4H-SiC / RS-DDH / computed minimum direct band gap 4.471 eV [expt.: SiC (3C, F-43m): smallest direct gap = 6.0 eV (298 K)]